Simulation summary

According to PBEsol, Ba2OsBiO6 in R-3 (at a pressure of 1.5 GPa) (remark: not the ground state) has a largest spin moment on one atom of 1.495 μB. At the r2SCAN level, Cd2MnI5Cl in Cm (+3% strain applied along the [100] axis) shows a largest spin moment on one atom of 4.538 μB.